First-principles data

Pr$_{3}$Si$_{2}$S$_{8}$Br in C2/c was studied in r²SCAN, where its bulk modulus K equals 51 GPa. Y$_{2}$RuGa$_{3}$ in P6$_{3}$/mmc was studied in r²SCAN, where its yttrium 4d density of states at the Fermi energy per eV per yttrium atom equals 0.46, its ruthenium 4d density of states at the Fermi energy per eV per ruthenium atom equals 0.47, its gallium 4s density of states at the Fermi energy per eV per gallium atom equals 0.026 and its gallium 4p density of states at the Fermi energy per eV per gallium atom equals 0.21.